Computed values

formula, space group, case, method, remark, result
Fe2Pt3Ni7, "C2/m, monoclinic", -, PBEsol+DMFT, -, largest lasting moment of a d shell in the paramagnet 2.725 μB; largest instantaneous moment of a d shell 2.909 μB
manganese tetraboride (MnB4), "Immm, orthorhombic", +1.5% shear strain between [001] and [100], PBEsol+DMFT, -, largest lasting moment of a d shell in the paramagnet 0.457 μB; largest instantaneous moment of a d shell 1.800 μB; mass enhancement of the quasiparticles 1.981
Ta7Ni, "I4/mmm, tetragonal", on the lattice of V7Ni, PBEsol+DMFT, -, largest lasting moment of a d shell in the paramagnet 0.013 μB; largest instantaneous moment of a d shell 1.071 μB; mass enhancement of the quasiparticles 1.021
V2TiSi2C5, P3m1, -0.5% biaxial strain in the (0001) plane, PBEsol+DMFT, -, largest lasting moment of a d shell in the paramagnet 0.234 μB; largest instantaneous moment of a d shell 1.695 μB; mass enhancement of the quasiparticles 1.186
FePtPdNi, "I-4m2, tetragonal", -, PBEsol+DMFT, -, largest lasting moment of a d shell in the paramagnet 2.787 μB; largest instantaneous moment of a d shell 2.949 μB
CrCo2Sn, "Fm-3m, cubic", -, PBEsol+DMFT, -, largest lasting moment of a d shell in the paramagnet 3.319 μB; largest instantaneous moment of a d shell 3.597 μB
Ca2NiN2, "C2/m, monoclinic", -, PBEsol+DMFT, -, largest lasting moment of a d shell in the paramagnet 0.039 μB; largest instantaneous moment of a d shell 1.042 μB
manganese sulfide (MnS), "P4_2/mnm, tetragonal", at 5 GPa, PBEsol+DMFT, -, largest lasting moment of a d shell in the paramagnet 4.480 μB; largest instantaneous moment of a d shell 4.536 μB
PtNi3, "I4/mmm, tetragonal", -, PBEsol+DMFT, -, largest lasting moment of a d shell in the paramagnet 0.337 μB; largest instantaneous moment of a d shell 1.057 μB; mass enhancement of the quasiparticles 2.016
CrNi2Al3, "P4/mmm, tetragonal", -, PBEsol+DMFT, not the ground state, largest lasting moment of a d shell in the paramagnet 2.474 μB; largest instantaneous moment of a d shell 3.009 μB
HfTaCoSi2, "I-4m2, tetragonal", -, PBEsol+DMFT, -, largest lasting moment of a d shell in the paramagnet 0.475 μB; largest instantaneous moment of a d shell 1.494 μB; mass enhancement of the quasiparticles 1.328
ZrVSnS6, P3m1, -, PBEsol+DMFT, -, largest lasting moment of a d shell in the paramagnet 0.976 μB; largest instantaneous moment of a d shell 1.901 μB; mass enhancement of the quasiparticles 1.923
hcp iron, "P6_3/mmc, hexagonal", +1% uniaxial strain along [1-100], PBEsol+DMFT, -, largest lasting moment of a d shell in the paramagnet 0.332 μB; largest instantaneous moment of a d shell 1.862 μB; mass enhancement of the quasiparticles 1.552
Mn3Co4Ge, "Cmcm, orthorhombic", -, PBEsol+DMFT, -, largest lasting moment of a d shell in the paramagnet 3.374 μB; largest instantaneous moment of a d shell 3.568 μB
Nb6AlSb, "Pm-3, cubic", -, PBEsol+DMFT, -, largest lasting moment of a d shell in the paramagnet 0.164 μB; largest instantaneous moment of a d shell 1.743 μB; mass enhancement of the quasiparticles 1.131
Zr6PdBi2, "P-62m, hexagonal", -, PBEsol+DMFT, -, largest lasting moment of a d shell in the paramagnet 0.000 μB; largest instantaneous moment of a d shell 0.887 μB; mass enhancement of the quasiparticles 1.002
Rh2B3, "P6_3/mmc, hexagonal", -, PBEsol+DMFT, -, largest lasting moment of a d shell in the paramagnet 0.052 μB; largest instantaneous moment of a d shell 1.293 μB; mass enhancement of the quasiparticles 1.053
Cd6Ni, "R-3, rhombohedral", -, PBEsol+DMFT, -, largest lasting moment of a d shell in the paramagnet 0.048 μB; largest instantaneous moment of a d shell 0.897 μB; mass enhancement of the quasiparticles 1.138
MnNi3Co3Pt, "P4mm, tetragonal", -, PBEsol+DMFT, -, largest lasting moment of a d shell in the paramagnet 3.434 μB; largest instantaneous moment of a d shell 3.627 μB
MnS2, P63mc, -, PBEsol+DMFT, -, largest lasting moment of a d shell in the paramagnet 2.820 μB; largest instantaneous moment of a d shell 3.111 μB
CoIr6Al, "P4/mmm, tetragonal", on the lattice of CoCu6Al, PBEsol+DMFT, -, largest lasting moment of a d shell in the paramagnet 0.213 μB; largest instantaneous moment of a d shell 1.428 μB; mass enhancement of the quasiparticles 1.138
Ru2CoSi, "F-43m, cubic", -, PBEsol+DMFT, -, largest lasting moment of a d shell in the paramagnet 1.125 μB; largest instantaneous moment of a d shell 1.645 μB; mass enhancement of the quasiparticles 2.837
chromium diphosphide (CrP2), "P-6m2, hexagonal", -, PBEsol+DMFT, -, largest lasting moment of a d shell in the paramagnet 0.039 μB; largest instantaneous moment of a d shell 1.900 μB
PtMn7, "P-6m2, hexagonal", on the lattice of PtNi7, PBEsol+DMFT, -, largest lasting moment of a d shell in the paramagnet 0.891 μB; largest instantaneous moment of a d shell 2.280 μB; mass enhancement of the quasiparticles 1.716